DFT results

WTi6O12 (#148)
functional: PET-OMat-S (machine-learned potential)
lowest zone-centre optic mode frequency (negative when imaginary): 82.22 cm^-1

In3RhPd2 (#164)
functional: GGA-PBEsol
remark: without LO-TO splitting
top zone-centre optical mode: 167 cm^-1

Cu3Ba2S5 (#65), biaxial ε_∥ = +2%, (001) plane
functional: optB86b-vdW
electronic DOS in a window of about ±0.2 eV centered on the Fermi energy: 0.362 states/eV per atom

Be2HgCdTe4 (#156)
functional: TASK
calculated electronic band gap: 1.39 eV

In3AlZnCdO8 (#160)
functional: r2SCAN meta-GGA
remark: doubtful: the cell and its end members may not have kept one structure
ΔE_mix vs. R3m CdZnIn4O8 and R3m CdZnAl4O8: 59.78 meV per atom

SnAgTa6 (#200)
functional: SevenNet-0 (machine-learned potential)
remark: doubtful: the cell is unstable against strain in DFT
compression modulus: 204 GPa

double perovskite Ba2CdWO6 (Fm-3m)
functional: HSEsol
lowest zone-centre optic mode frequency (negative when imaginary): -85.25 cm^-1

GaCu2TiLa (#119)
functional: r2SCAN meta-GGA
density ρ: 6.862 g cm⁻³
mean NN distance: 2.651 Å
unit cell dimension a: 4.058 Å
c-axis lattice parameter: 11.27 Å
average Cu-site bond length (5 nearest neighbors): 2.552 Å

NiAuAl2 (R3m)
functional: PET-OMat-S (machine-learned potential)
formation energy from the elements: -0.17 eV atom⁻¹

Si6C4SnGe (#8)
functional: GGA-PBEsol
electronic DOS in a window of about ±0.4 eV centered on the Fermi energy: 0.154 states/eV per atom
Voigt–Reuss–Hill shear modulus: 51.15 GPa
E_VRH: 132.7 GPa
maximum phonon frequency at Γ (simulation cell): 895.5 cm^-1
ΔE_mix vs. P3m1 Si3C2Sn and P3m1 Si3C2Ge: 1.782 meV per atom
VRH Poisson's ratio: 0.297

Ga3CuAs2Se2 (#115), pressurized to 3 GPa
functional: HSE06 hybrid DFT
volume per atom: 21.7 Å³ per atom

LiHS (Ama2), on the lattice of LiHSe
functional: DFT-LDA
remark: without LO-TO splitting
top zone-centre optical mode: 2510 cm^-1

Sc2BaS2Se2 (#66)
functional: LAK
calculated smallest direct gap: 2.953 eV

ordered Si0.5Ge0.5 (#51)
functional: r2SCAN meta-GGA
volume per atom: 21.3 Å³ per atom

Nb2VMn (Fm-3m)
functional: RPA@PBEsol
remark: doubtful: it includes the strain energy of another functional's geometry
formation energy from the elements: -0.05 eV atom⁻¹

L21 Ni2MgSb
functional: r2SCAN meta-GGA
formation energy from the elements: -0.20 eV atom⁻¹